Simulation summary

With r2SCAN+rVV10, we obtain for Al8Ni6Zn (space group R-3) (remark: doubtful) a density of states within about 0.4 eV of the Fermi level of 0.319 states/eV per atom.

Calculations on N replacing O in infinite-layer CuO2Sr (1 of 16 replaced) with DFT (PBEsol) yield a density of states within about 0.4 eV of the Fermi level of 0.336 states/eV per atom.

With rMS-RPBEl, we obtain for 1T-PdSe2 (space group P-3m1) a density of states within about 0.4 eV of the Fermi level of 0.372 states/eV per atom.

Calculations on a neutral Ga-on-Ti antisite in Co2Ga3Ti3 (space group P31m) (24-atom host supercell) with DFT (r2SCAN) yield a density of states within about 0.4 eV of the Fermi level of 0.554 states/eV per atom.

Calculations on Al replacing Co in Co3CuS8 (space group R-3) (1 of 6 replaced) with DFT (r2SCAN) yield a density of states within about 0.4 eV of the Fermi level of 0.360 states/eV per atom, a spin polarisation near the Fermi level of 47.70 %, a net spin moment of the cell of 4.415 μB and a largest spin moment on one atom of 1.209 μB.

Calculations on Ba4GaGe7 (space group P-6m2) with hybrid DFT (HSE06) yield a density of states within about 0.4 eV of the Fermi level of 0.459 states/eV per atom and a highest zone-centre vibration of the computed cell of 221.7 cm⁻¹.

With vdW-DF-cx, we obtain for Si2Ti (space group C2/c) a density of states within about 0.4 eV of the Fermi level of 0.288 states/eV per atom.

With r2SCAN+D3(BJ), we obtain for a neutral B interstitial in VW4O12 (space group I4/mmm) (34-atom cell) a density of states within about 0.4 eV of the Fermi level of 0.276 states/eV per atom, a spin polarisation near the Fermi level of 26.82 %, a net spin moment of the cell of 5.767 μB and a largest spin moment on one atom of 2.371 μB.